{"compound": "Ge3Zr5", "space_group": "P63/mcm, no. 193", "method": "r²SCAN+rVV10", "degree of elongation of the equilibrium particle shape": 1, "particle flatness (Wulff model)": 1.102, "percentage of total facet area from the dominant form in the equilibrium morphology [%]": 36, "⟨γ⟩_Wulff [J m-2]": 2.07, "E_form (5 nm NP) [eV per atom]": -0.580, "sphericity of the Wulff shape": 0.96}
{"compound": "NZr2", "space_group": "P42/mnm, no. 136", "method": "r²SCAN", "degree of elongation of the equilibrium particle shape": 1.04, "particle flatness (Wulff model)": 1, "percentage of total facet area from the dominant form in the equilibrium morphology [%]": 42, "⟨γ⟩_Wulff [J m-2]": 2.07, "E_form (5 nm NP) [eV per atom]": -1.118, "sphericity of the Wulff shape": 0.95}
{"compound": "chalcopyrite cadmium tin diarsenide", "method": "r²SCAN+rVV10", "degree of elongation of the equilibrium particle shape": 1.02, "particle flatness (Wulff model)": 1, "⟨γ⟩_Wulff [J m-2]": 0.714, "E_form (5 nm NP) [eV per atom]": -0.026, "sphericity of the Wulff shape": 0.97}
{"compound": "CdSnSb2", "space_group": "I-42d", "method": "r²SCAN+rVV10", "degree of elongation of the equilibrium particle shape": 1.01, "particle flatness (Wulff model)": 1, "percentage of total facet area from the dominant form in the equilibrium morphology [%]": 30, "⟨γ⟩_Wulff [J m-2]": 0.578, "E_form (5 nm NP) [eV per atom]": 0.099, "sphericity of the Wulff shape": 0.97}
{"compound": "B2S6Sr3", "space_group": "C2/c, no. 15", "method": "r²SCAN+rVV10", "degree of elongation of the equilibrium particle shape": 1.06, "particle flatness (Wulff model)": 1.13, "percentage of total facet area from the dominant form in the equilibrium morphology [%]": 28, "⟨γ⟩_Wulff [J m-2]": 0.50, "E_form (5 nm NP) [eV per atom]": -1.531, "sphericity of the Wulff shape": 0.90}
{"compound": "w-indium(III) nitride", "method": "r²SCAN+rVV10", "degree of elongation of the equilibrium particle shape": 1.21, "particle flatness (Wulff model)": 1, "percentage of total facet area from the dominant form in the equilibrium morphology [%]": 37, "⟨γ⟩_Wulff [J m-2]": 1.813, "E_form (5 nm NP) [eV per atom]": 0.073, "sphericity of the Wulff shape": 0.94}
{"compound": "Gd6O12W", "space_group": "R-3, no. 148", "method": "r²SCAN+rVV10", "degree of elongation of the equilibrium particle shape": 1, "particle flatness (Wulff model)": 1.1, "percentage of total facet area from the dominant form in the equilibrium morphology [%]": 63, "⟨γ⟩_Wulff [J m-2]": 1.13, "E_form (5 nm NP) [eV per atom]": -3.435, "sphericity of the Wulff shape": 0.866}
{"compound": "LuCuO3", "space_group": "Pnma", "method": "r²SCAN+U", "degree of elongation of the equilibrium particle shape": 1.07, "particle flatness (Wulff model)": 1.169, "percentage of total facet area from the dominant form in the equilibrium morphology [%]": 28, "⟨γ⟩_Wulff [J m-2]": 1.44, "E_form (5 nm NP) [eV per atom]": -2.131, "sphericity of the Wulff shape": 0.95}
{"compound": "Ba5Bi5In4", "space_group": "P4nc, no. 104", "method": "r²SCAN", "remark": "with most of the surface rearranged", "degree of elongation of the equilibrium particle shape": 1, "particle flatness (Wulff model)": 1.149, "⟨γ⟩_Wulff [J m-2]": 0.47, "E_form (5 nm NP) [eV per atom]": -0.709, "sphericity of the Wulff shape": 0.97}
{"compound": "Ge64Pt", "space_group": "R-3m, no. 166", "method": "r²SCAN+rVV10", "degree of elongation of the equilibrium particle shape": 1.006, "particle flatness (Wulff model)": 1, "percentage of total facet area from the dominant form in the equilibrium morphology [%]": 25, "⟨γ⟩_Wulff [J m-2]": 1.18, "E_form (5 nm NP) [eV per atom]": 0.232, "sphericity of the Wulff shape": 0.97}
{"compound": "zinc-blende indium(III) antimonide", "method": "r²SCAN+rVV10", "degree of elongation of the equilibrium particle shape": 1, "particle flatness (Wulff model)": 1, "⟨γ⟩_Wulff [J m-2]": 0.568, "E_form (5 nm NP) [eV per atom]": -0.043, "sphericity of the Wulff shape": 0.94}
{"compound": "kusachiite (copper bismuthate)", "method": "r²SCAN", "degree of elongation of the equilibrium particle shape": 1, "particle flatness (Wulff model)": 1.37, "⟨γ⟩_Wulff [J m-2]": 0.601, "E_form (5 nm NP) [eV per atom]": -1.087}